Calculated properties

At the HSE06 on r2SCAN geometries level, an O atom (bonded to 2 In and 1 Ga; 3.85 Å from the defect) at interstitial H (charge -1; as a hydroxyl; nearest metals Ga at 2.2 Å, Zn at 2.4 Å, Ga at 2.4 Å, In at 2.9 Å and Ga at 3.0 Å) in amorphous InGaZnO4 (remark: such values missed their lab check; a learned potential made the glass; metals trap two of the electrons, and in HSE06 such forms are almost never as stable as charge +1; includes a lasting rearrangement of the glass) shows a C_Q(¹⁷O) of 5.67 MHz. According to transition-state theory on rev-vdW-DF2//r2SCAN+rVV10, the reaction O-H* + InMe3 → O-InMe2* + CH4 (InMe3 = trimethylindium) at a full inhibitor layer of (dimethylamino)trimethylsilane (bound by SiMe3(NMe2) + H* → SiC3H9* + C2H7N; 2.8 per nm²), less one molecule per cell, on amorphous SiO2 surface with an OH density of 4.1 nm⁻² (1.45 nm² slab cell, gas phase at 10 Pa) (remark: not checked against measurements; one patch of a glass that a learned potential made; the slab has a lower form; with estimated vibrations) has a kB T² d ln k/dT for the reaction from the adsorbed state at 250 °C of 0.72 eV, a log10 of the forward rate constant from the adsorbed state (s⁻¹) at 250 °C of 6.2, a log10 of the reverse rate constant in s⁻¹ at 250 °C of -5.7, an activation energy from the local Arrhenius slope for gaseous product desorption at 250 °C of 0.11 eV, a log10(k_des/s⁻¹) of the gaseous product at 250 °C of 12.2 and a lg of the reactive collision probability at the surface at 250 °C of -8.0.